When In6P5Sb in C222 is calculated with GFN1-xTB (tight binding), the atomic volume is 27.6 Å³/atom. When Ge4S3Se in P4/mmm is calculated with r²SCAN, the calculated energy gap is 0.00 eV.